First-principles data

When ordered In0.5Al0.5P (P-4m2) is calculated with r²SCAN+rVV10, the atomic volume is 22.8 Å3/atom.
We ran r2SCAN on BiMo2O7 (P2/c) and found that its atomic volume is 13.3 Å3/atom.
When RuTa4Te4 (C2/c) is calculated with r2SCAN, the atomic volume is 29.1 Å3/atom.
We ran revTPSS on GaGe4Ni3Si (Imm2) and found that its atomic volume is 14.6 Å3/atom.